Computed values

Task: estimate the r²SCAN + T-matrix and Boltzmann transport result for zirconium substituting for indium in wurtzite indium nitride (P63mc) (charge +1, no free-carrier scattering, averaged over directions) (remark: this method missed its lab check on dopants that give free carriers; the defect's scattering is probably a little low).
Answer: defect concentration n_d that lowers κ_L by 10% at 300 K 1.7e+19 cm⁻³ and defect concentration n_d that lowers κ_L by 50% at 300 K 3.8e+20 cm⁻³

Q: What does PBEsol (partly with r²SCAN force constants) + T-matrix and Boltzmann transport give for Mn on Zn's site in ZnInGaO4 (R3m) (ordered model, charge +1, 4 unpaired electrons, no free-carrier scattering, averaged over directions) (remark: the same calculation in r2SCAN missed its lab check on dopants that give free carriers; the defect's scattering is probably a little low; leaves out scattering by the defect's spin or reorientation; the real, disordered material conducts heat much less well)?
A: The defect concentration n_d that lowers κ_L by 10% at 300 K is 9.6e+19 cm⁻³.